Calculations on tetragonal V2Cr3 in I4/mmm (under biaxial strain of +1% in the (110) plane, other dimensions fixed) with MACE-MPA-0 (machine-learned potential) yield a lowest ω_opt(Γ) (< 0 if imaginary) of 131.5 1/cm. Calculations on hexagonal FeGa2Al6 in P-62m with PET-OMat-S (machine-learned potential) yield a lowest ω_opt(Γ) (< 0 if imaginary) of 78.34 1/cm. With SevenNet-l3i5 (machine-learned potential), we obtain for tetragonal Ni8Sn in I4/mmm (+3% biaxial strain parallel to (001)) a lowest ω_opt(Γ) (< 0 if imaginary) of 100.9 1/cm. Calculations on cubic Be4Se3O in P-43m (uniaxial strain ε = -2% along [110]) with LDA yield a lowest ω_opt(Γ) (< 0 if imaginary) of 144.3 1/cm, a ⟨ε_∞⟩ of 6.203 and a zero-frequency electronic refractive index (directional average) of 2.491. With r2SCAN, we obtain for rhombohedral In3Ga3AlAs7 in R3m (in the In3Ga3AlSb7 lattice) a lowest ω_opt(Γ) (< 0 if imaginary) of 28.09 1/cm. Calculations on cubic Hf2IrPd in Fm-3m (in the Hf2MnPd lattice) with PBEsol yield a lowest ω_opt(Γ) (< 0 if imaginary) of 91.94 1/cm. With PBEsol, we obtain for tetragonal Ti2PdAu3 in P4mm a lowest ω_opt(Γ) (< 0 if imaginary) of 63.48 1/cm. With PBEsol, we obtain for GdScCu2O2Te2 in P4mm a lowest ω_opt(Γ) (< 0 if imaginary) of 49.54 1/cm.